Crystal	Space group	Functional	Upper limit of the phonon spectrum [cm^-1]	Highest long-wavelength LO phonon frequency ω_LO [cm^-1]	⟨ω_ph⟩ [cm^-1]	Θ_D from the first moment of the phonon DOS [K]	Widest phononic band gap [cm^-1]	Zero-point vibrational energy (ZPVE) [meV/atom]
Ga1 Li5 S4	P2₁/m	r2SCAN	474	474	254	488	0	47.3